Calculations on the (001) Fe<sub>2</sub>GeO<sub>5</sub> surface (space group Cmcm, no. 63) (film thickness 4.7 Å) with hybrid DFT (HSE06) yield a calculated VBM–CBM gap of 0.00 eV.